First-principles data

When the reaction [C8H17S]* + HfCl4 → Cl* + [C8H17S]HfCl3 at a full inhibitor layer of 1-octanethiol (bound by OctSH → C8H17S* + ½ H2; 5.7 per nm²) on bare Ru(0001) (1.57 nm² cell) is calculated with r²SCAN+rVV10 (remark: not checked against measurements; the top may be a constrained point on the way into the layer), the transition-state energy (relative to the separated reactants) is 2.73 eV. We ran r²SCAN+rVV10 on the reaction [C4H9S]* + HfCl4 → Cl* + [C4H9S]HfCl3 at a full inhibitor layer of butanethiol (bound by BuSH → C4H9S* + ½ H2; 5.6 per nm²), less one molecule per cell, on clean Cu(110) (1.08 nm² supercell) (remark: not checked against measurements; from a constrained structure, not a true saddle; the products lie above the transition state; the top may be a constrained point on the way into the layer) and found that its transition-state energy (relative to the separated reactants) is 0.12 eV.